Computed values

| Compound | Space group | measured | Theory | Result |
|---|---|---|---|---|
| Cu4KS3 | Cmcm, #63 | - | r2SCAN+rVV10, from the Fermi surface | average plasma frequency ωp 2.21 eV |
| BiCaLi | Pnma, #62 | - | HSE06 hybrid DFT | theoretical smallest direct gap 1.04 eV |
| B2 HgHo | - | - | phonons alone in r2SCAN, at 300 K | r2SCAN electron mean free path at 300 K 4.5 nm |
| Bi3SI7 | P3m1, #156 | - | HSE06 hybrid DFT | theoretical smallest direct gap 2.73 eV |
| wurtzite magnesium telluride | P63mc, #186 | band gap 3.49 eV (β, wurtzite, direct) | HSE06 hybrid DFT | theoretical smallest direct gap 3.37 eV |
| AlDyCaO4 | I4mm, #107 | - | r2SCAN meta-GGA | volume per atom 11 Å³ per atom |
| LiPd2Cu | P4/mmm | - | phonons alone in PBEsol, at 300 K | electron mean free path at 300 K 22.1 nm |
| Pa2HfIn4 | P4/mbm | - | r2SCAN, from the Fermi surface | average plasma frequency ωp 2.63 eV |